Calculated properties

Hf1 Pt1 Se6 Te1 [P-31c, No. 163] / r²SCAN+rVV10 / net magnetization: 0.00 μB/atom